First-principles data

crystal  space group  system  functional  remark  result
bare, unpassivated (-111) surface of the monoclinic polymorph of HfO2  -  Cl atom (in Cl3Zr; bonded to Zr, and to Hf of the surface; one of 2 alike) of the adsorbed product of the step ZrCl4 → ZrCl3* + Cl*, surface concentration Γ = 0.76 nm⁻²  PBEsol ΔSCF on r²SCAN+rVV10 geometries  its lab check passed, but had no case like this; the product may have lower forms  core-level Cl 2p3/2 binding energy (from the vacuum level of the adsorbate-free surface, calibrated to one measured line) 204.46 eV
first transition state in the aqueous cleavage of the In-O bond of In(OH)2(H2O)-OIn(OH)2(H2O) (a cluster model of In2O3) by HO2⁻ (keeping its O-O bond)  -  3 further explicit waters, etchant at 1 mol/L, a path on which the metal first binds the new group; at this point: In-O forms  ωB97M-V/SMD//B3LYP-D4  -  In-O Wiberg bond order (bond to the leaving group) 0.37; intrinsic atomic orbital charge on the central In 1.55 e; intrinsic atomic orbital charge on the leaving O -0.90 e; In-O Wiberg bond order (forming bond) 0.07
clean Cu2O(111)  -  ordered monolayer of the carboxylic acid C12H25NO2 (R-COOH → RCOO* + H*, R = 11-aminoundecyl, H* on a surface anion), 3-molecule cell, 4.84 molecules/nm²  rev-vdW-DF2  this kind of calculation missed its lab check; such tilts were far too large; a non-stoichiometric surface may be more stable; not every molecule is bonded to the surface; protons moved, so the layer isn't quite the equation's product; includes a rearrangement of the surface  mean tilt of the tails from the surface normal 31.7 degrees
amorphous phase of In-Ga-Zn-O with 1:4:1 cation stoichiometry  -  O atom (bonded to 3 Ga; 3.31 Å from the defect) at an O vacancy holding one H (charge -1; as H on metal; the missing O was bonded to 2 Ga and 1 Zn; nearest metals Ga at 1.3 Å, Ga at 1.7 Å, Zn at 2.1 Å, Ga at 3.0 Å and Ga at 3.5 Å)  r²SCAN  not checked against measurements; a learned potential made the glass; metals trap two of the electrons, and in HSE06 such forms are almost never as stable as charge +1; without the cell's charged background, about 0.2 eV higher per unit of positive charge; with the core hole its sign may differ  initial-state O 1s binding-energy shift (relative to its element's mean in the defect-free film) -0.36 eV; initial-state O 1s binding-energy shift (relative to the same atom without the defect) -0.25 eV
aqueous [Ce(C2H4NO2)2(OH)(H2O)3]  -  dodecahedral, doublet, ligand bound by 2 amine N and 2 carboxyl O; ligand, in any protonation state: glycinate  ωB97M-V/SMD//B3LYP-D4 with 12 explicit outer waters  -  total intrinsic atomic orbital charge on the outer waters -0.20 e
HfO2 (polar orthorhombic Pca2₁) doped with Ca on 6.25% of the cation sublattice and charge-balanced by vacancies on 3.12% of O sites  -  (001) thin film, -2% epitaxial strain, one Hf30Ca2O62 SQS supercell, lowest unconstrained path found for ferroelectric switching of 32 f.u.  r²SCAN  not checked against measurements; the path passes a structure below both polar states  switching barrier 27.4 meV per formula unit
GaAlAs2 (P-4m2) doped with magnesium to 3.4×10²⁰ cm⁻³ (3.12% of the gallium sites)  -  ordered alloy, neutral dopants in a periodic supercell, undoped r2SCAN lattice parameters, without SOC  TASK on r²SCAN geometries  not checked against measurements  band velocity relative to the undoped band's (corrected for the array's band folding, at the Fermi surface) 0.94; spectral weight kept by the unfolded band (at the Fermi surface) 93 %; share of the band on Mg (at the Fermi surface) 0.4 %; share of the band on the replaced atom before doping (at the Fermi surface) 0.4 %
the aqueous cleavage of the Al-N bond of Al(OH)2(H2O)-NH2 (a cluster model of AlN) by HF  -  3 further explicit waters, etchant at 1 mol/L, a path on which the metal first binds the new group  ωB97M-V/SMD//B3LYP-D4  this method missed its lab check; the metal has fewer neighbors than in many solids, so may react far more easily than its film; the metal may hold too few waters; ωB97M-V's barriers on metals are below measured ones  gas-phase electronic part of the Gibbs energy barrier at 25 °C 18.0 kJ/mol; continuum solvation part of the Gibbs energy barrier at 25 °C 31.2 kJ/mol; zero-point part of the Gibbs energy barrier at 25 °C -11.8 kJ/mol; thermal enthalpy part of the Gibbs energy barrier at 25 °C 2.0 kJ/mol; entropic (-TΔS) part of the Gibbs energy barrier at 25 °C -5.9 kJ/mol
the reaction Al(CH3)2Cl* → Al(CH3)2* + Cl* on Al-terminated RuAl(100) precovered with 1.9 tmm per nm²  -  1.07 nm² cell, tmm: trimethylenemethane  rev-vdW-DF2  the barrier may be too high, as the path starts above the reactants' lowest state; the program warned about an electronic state  Al-Cl distance in the transition state (breaking bond) 3.02 Å; magnitude of the transition state's imaginary frequency (rigid slab) 58 cm-1; net Bader charge on the adsorbate in the transition state -0.37 e; zero-point correction to the forward barrier 0.02 eV
zinc-blende AsGa  -  tellurium–oxygen complex (TeAs–OAs), charge +1, spin 1/2, about C1 symmetry, nucleus: Te with 4 Ga at 2.67 to 2.74 Å, part of the defect, 4.58 Å from the atom with the most spin  PBEsol on HSE06 geometries  this charge is never the stable one  net spin on the atom (in its Voronoi cell) 0.012 electrons
amorphous ternary oxide containing indium and gallium in a mole ratio of 1 to 2  -  Ga atom (bonded to 4 O; 3.19 Å from the defect) at an O vacancy holding two H (charge 0; as two H on metals; the missing O was bonded to 1 In and 2 Ga; nearest metals Ga at 2.0 Å, Ga at 2.2 Å, In at 2.3 Å, Ga at 2.8 Å and Ga at 3.5 Å)  r²SCAN  not checked against measurements; a learned potential made the glass; with the core hole its sign may differ  initial-state Ga 1s binding-energy shift (relative to its element's mean in the defect-free film) -0.05 eV; initial-state Ga 1s binding-energy shift (relative to the same atom without the defect) 0.01 eV
monoclinic (P21/c) ZrO2 with Ce on 12.5% of the cation sites  -  clamped to the polar phase's (001) plane at -2% biaxial strain, in its own lowest orientation, one quasi-random Zr28Ce4O64 cell  HSE06 on r²SCAN+rVV10 geometries  not checked against measurements; the monoclinic phase is strongly distorted  highest filled level relative to the polar Pca21 film's (aligned at the anions) -0.18 eV; lowest empty level relative to the polar Pca21 film's (aligned at the anions) -0.01 eV
amorphous ternary oxide containing indium and gallium in a mole ratio of 1 to 1  -  O atom (bonded to 3 Ga; 3.14 Å from the defect) at an O vacancy holding two H (charge 0; as two H on metals; the missing O was bonded to 2 In and 2 Ga; nearest metals Ga at 2.2 Å, Ga at 2.2 Å, In at 2.3 Å, In at 2.8 Å and In at 3.4 Å)  LAK on r²SCAN geometries  such values missed their lab check; a learned potential made the glass  quadrupole coupling C_Q of ¹⁷O 3.66 MHz
metal-ferroelectric-metal stack of (001)-oriented P4mm PbZr0.5Ti0.5O3 and Ir(001) electrodes at zero bias  -  16 cation planes thick, ending in (Zr,Ti)O2 below and PbO above, ordered alloy, fcc Ir strained to fit the film, abrupt single-domain model  RPBE on r²SCAN+rVV10 geometries  not checked against measurements; a band edge is near the Fermi level in r2SCAN+rVV10, so carriers may spill into the film; such voltages were far off in lab checks, mostly with the wrong sign  built-in voltage (top electron barrier minus bottom, at zero displacement field) 0.73 V
TS1 along the solution-phase (water) Si-Si bond-cleavage path of SiH(SiH3)2-SiH3, a Si cluster model, by the OH⁻ ion  -  2 further explicit waters, etchant at 1 mol/L, associative path; at this point: Si-O forms  ωB97M-V/SMD//B3LYP-D4  -  Si-Si Wiberg bond order (bond to the leaving group) 0.98; intrinsic atomic orbital charge on the central Si 0.14 e; intrinsic atomic orbital charge on the leaving Si 0.40 e; Si-O Wiberg bond order (forming bond) 0.18
diamond-cubic Ge  -  sulfur–carbon complex (SGe–CGe), spin magnetic moments of 1 and 0 μB in charge states +1 and 0, respectively  r²SCAN  such barriers missed their lab check, and real ones can be far lower  classical capture barrier from the configuration-coordinate curves (electron capture at charge +1) 0.27 eV; Marcus capture barrier (electron capture at charge +1) 0.27 eV; Marcus capture barrier (hole capture at charge 0) 0.00 eV
α-cristobalite SiO2(101) with a single-silanol density of 4.9 nm⁻²  -  band of the Si-Si stretch of Si bonded to three Cl and Si (mixed with the symmetric Si-Cl stretch of Cl bonded to Si; one mode per cell) at the reacting site after the step O-SiMe3* + Si2Cl6 → O-Si(SiCl3)Cl2* + SiMe3Cl (earlier: SiMe3(NMe2) binds at O-H and loses NMe2 as HNMe2; SiCl3 = trichlorosilyl), 1.6 nm² supercell  r²SCAN+rVV10  such values missed their lab check in r2SCAN+rVV10; the product may have lower forms  harmonic wavenumber 624 cm-1; harmonic wavenumber with D in place of H 625 cm-1
α-In2Se3-type monolayer Ga2S2Se (S-Ga-Se-Ga-S, bottom to top)  -  relaxed from a polar start, tetrahedral metal below and octahedral metal above  LDA  not checked against measurements  valence band maximum relative to the vacuum above -6.306 eV; conduction band minimum relative to the vacuum above -5.357 eV
gas-phase dissociative ionization of the MoCl5–tetrahydrofuran complex to the THF radical cation, neutral MoCl5 and 2 electrons  -  thf: tetrahydrofuran  ωB97M-V//ωB97X-D3(BJ)  not checked against measurements  thermochemical threshold energy at 0 K 10.11 eV
gaseous MoF4Cl2  -  name: dichlorotetrafluoromolybdenum  binary-encounter-Bethe (BEB) theory on G0W0 levels//ωB97X-D3(BJ)  not checked against measurements  total electron-impact ionization cross section at 200 eV 12.9 Å²; total electron-impact ionization cross section at 500 eV 8.09 Å²; total electron-impact ionization cross section at 1000 eV 5.05 Å²
MoCl5/Pd(111), clean surface  -  undissociated, 0.95 molecules/nm²  r²SCAN+rVV10  -  deformation energy of the surface 0.08 eV; deformation energy of the adsorbate 2.05 eV; interaction energy of the deformed adsorbate and surface -6.14 eV; nonlocal dispersion term of the adsorption energy -0.94 eV; zero-point energy change on adsorption 0.00 eV; highest harmonic wavenumber of the adsorbate 369 cm-1
baddeleyite (O2Zr)  -  vacancy–chlorine complex (VO–ClO), charge +1, on the O site with 3 Zr at 2.05 to 2.16 Å, atom: Zr with 5 O at 2.06 to 2.24 Å and 1 Cl at 2.53 Å, 2.1 Å from the defect  r²SCAN  -  Bader charge of Zr (ground state) 2.31 e; change in the Bader charge of Zr (from the perfect crystal) -0.35 e
the aqueous cleavage of the Al-P bond of AlCl2(H2O)-PH2 (a cluster model of AlP) by HCl  -  3 further explicit waters, etchant at 1 mol/L, its parts already together, a path on which the metal first binds the new group  LC-ωPBE-D3(BJ)/SMD//B3LYP-D4  this method missed its lab check; the metal has fewer neighbors than in many solids, so may react far more easily than its film; the metal may hold too few waters; ωB97M-V's barriers on metals are below measured ones  Gibbs energy barrier at 25 °C (largest rise from the reactants or any minimum reached first) 52.4 kJ/mol; log10 of the Eyring rate per bond in s⁻¹ (25 °C, 1 mol/L of preassociated etchant) 3.6
ordered Hf0.5Zr0.5O2  Pc  tungsten–lanthanum complex (WHf–LaZr), polar orthorhombic phase, Hf and Zr in alternate (001) planes, charge -2, spin 3/2, about C1 symmetry, nucleus: Zr with 7 O at 2.05 to 2.25 Å, 3.38 Å from the atom with the most spin  DD-PBE0 on HSE06 geometries  hardly checked against measurements for such a metal; the isotropic part is numerically unsure by about 3 MHz; the isotropic part lacks core polarization  isotropic ⁹¹Zr hyperfine coupling a -5.40 MHz
SiH4* + Cl* → SiH3* + HCl* on Si-terminated TaSi2(10-12) with a Cl precoverage of 9.2 per nm²  -  1.53 nm² surface supercell  harmonic transition-state theory on r²SCAN+rVV10//rev-vdW-DF2  the same calculation in rev-vdW-DF2 missed its lab check on clean surfaces' barriers; the surface itself rearranges; the layer rearranges into a higher form than its reference, and a lower one may exist; the layer has a lower arrangement that the search missed; the barrier may be too high, as the path starts above the reactants' lowest state; may include a further rebuilding of the surface; the layer is metastable; only an estimate, as no saddle converged  log10 of the backward rate constant in s⁻¹ (300 °C, per site at unit coverages) -13.6
c-BN  -  carbon–beryllium complex (CN–BeB), lowest-energy configuration for each charge state  HSE06  not checked against measurements  transition level above the valence band top at a hydrostatic volume change of -1.5% (0/-1) 1.426 eV; transition level above the valence band top at a hydrostatic volume change of +1.5% (0/-1) 1.437 eV; transition level above the valence band top at -2% biaxial strain in the (001) plane in the most favourable orientation (0/-1) 1.343 eV; transition level above the valence band top at +2% biaxial strain in the (001) plane in the most favourable orientation (0/-1) 1.278 eV; transition level above the valence band top at -1% strain under uniaxial stress along [110] in the most favourable orientation (0/-1) 1.392 eV; transition level above the valence band top at +1% strain under uniaxial stress along [110] in the most favourable orientation (0/-1) 1.394 eV
substitution step from [Ge(C2H4NO2)(OH)4]⁻ to [Ge(C2H4NO2)2(OH)3]⁻ in water (C2H5NO2 consumed, H2O released)  -  ligand, in any protonation state: glycinate  DLPNO-CCSD(T)/CBS//B3LYP-D4 plus ωB97M-V/SMD solvation with no outer waters  not checked against measurements, and ωB97M-V/SMD's mean absolute error on binding constants is 9.3 log units  log10 of the equilibrium constant at 25 °C 0.4
HfO2 on GaN(0001)  -  Ga atom (bonded to 3 N at 1.99 to 2.00 Å; 0.0 Å from the defect's centre; 0.7 Å into the GaN from the interface at the Ga face (0001) of GaN) at a Ga dangling bond (backed by three N) (charge 0; spin moment 1 μB; 0.7 Å into the GaN from the interface at the Ga face (0001) of GaN) in a stack  PBEsol ΔSCF on HSE06 geometries  atoms' shifts narrowly missed their lab check; one small model of the interface  initial-state part of the Ga 2p shift (relative to the mean line inside the GaN without the defect) -0.07 eV; final-state (screening) part of the Ga 2p shift (relative to the mean line inside the GaN without the defect) -0.13 eV
Fe(110) with an adatom  -  reaction FeCl2* + PMe3(g) → FeCl2(PMe3)* at the added Fe atom (originally bonded to 4 Fe), surface unit cell of 1.44 nm²  RPBE//r²SCAN+rVV10  not checked against measurements; a ligand lies nearer to the terrace than to the adatom; a state may be metastable  reaction energy of the ligand's uptake -0.88 eV
Mo2C  Pbcn  Pd migration by the vacancy mechanism, on Mo's site, paired with a vacancy of Mo, axes a < c < b  r²SCAN  -  Bader charge of Pd (in the lowest state) -0.07 e; magnetic moment of Pd (in the lowest state) 0 μB; relaxation volume (in the lowest state) -4.3 Å³; shortest Pd-C distance (in the lowest state) 2.09 Å
amorphous ternary oxide containing gallium and zinc in a mole ratio of 2 to 1  -  Ga atom (bonded to 5 O; to 4 O without the defect; 3.68 Å from the defect) at an O vacancy (charge +2; the missing O was bonded to 2 Ga and 1 Zn; nearest metals Ga at 1.9 Å, Ga at 2.1 Å, Zn at 2.5 Å, Ga at 3.4 Å and Ga at 3.5 Å)  r²SCAN  such values missed their lab check; a learned potential made the glass; the sign means little, as η is near 1  quadrupole coupling C_Q of ⁷¹Ga 17.0 MHz; field-gradient asymmetry η 0.99
wurtzite GaN  -  magnesium–calcium complex (MgGa–CaGa), charge -1, spin 1/2, about Cs symmetry, nucleus: N with 2 Ga at 1.93 Å, 1 Mg at 2.09 Å and 1 Ca at 2.23 Å, with the most spin  HSE06  -  isotropic ¹⁴N hyperfine coupling a 25.2 MHz; axial ¹⁴N hyperfine coupling b (A∥ = a + 2b) 37.2 MHz; quadrupole coupling eQVzz/h of ¹⁴N 4.79 MHz; field-gradient asymmetry η 0.49; net spin on the atom (in its Voronoi cell) 0.803 electrons; net s spin on the atom (in its PAW sphere) 0.019 electrons